At the r²SCAN level, Cu$_{3}$(PO$_{4}$)$_{2}$ (space group P$\bar{1}$) shows an elastic constant (C24) of 17.8 GPa, an elastic constant (C25) of 11.3 GPa, an elastic constant (C26) of -38.9 GPa, an elastic constant (C34) of 42.7 GPa, an elastic constant (C35) of 25.1 GPa and an elastic constant (C36) of -11.7 GPa.
At the r2SCAN+U level, Ba2CoF6 (space group I4/mmm) shows a mean Bader basin volume (Ba) of 23.2 Å³, a mean Bader basin volume (Co) of 8.8 Å³ and a mean Bader basin volume (F) of 13.5 Å³.
At the r²SCAN level, Sr2AgAu7 (space group P-4m2) shows a states at Fermi level with spin-orbit coupling of 0.40 per eV per atom.
At the r²SCAN level, ScTi$_{2}$Al$_{5}$ (space group I4/mmm) shows an interband ε2 (3 eV) of 15 and an interband ε2 (5 eV) of 11.